CoSi2 (Fm-3m), Zr on Si's site near Si on Co's site; RPBE (remark: not checked against measurements); formation energy relative to that of off-center Zr on Co's site: -0.35 eV